- a-InGaZnO4 at a low density of 4.75 g/cm³, Zn atom (bonded to 4 O at 1.92 to 2.05 Å), pristine, quenched model 2: r2SCAN with semicore states (remark: such values missed their lab check; a learned potential made the glass) quadrupole coupling C_Q of ⁶⁷Zn 19.8 MHz
- amorphous InGaZnO_x (In/Ga/Zn molar ratio 2/1/1), Zn atom (bonded to 4 O at 1.92 to 2.04 Å), pristine, quenched model 4: HSE06 on r2SCAN geometries (remark: such values missed their lab check; a learned potential made the glass) quadrupole coupling C_Q of ⁶⁷Zn -20.1 MHz